Computed values

| formula | symmetry | method | remark | energy of mixing from Al3BNP3 and Al3BNAs3 in the Cm structure [meV/atom] |
|---|---|---|---|---|
| triclinic Al6B2N2AsP5 | P1 | PBEsol | doubtful: it relaxed to a cell whose proportions differ from the given one's by over 8% | -19.48 |